Calculated properties

| formula | space group | method | effective mass of electrons [m_0] |
|---|---|---|---|
| Ga$_{3}$InSe$_{3}$S | Pm | rev-vdW-DF2 | 0.11 |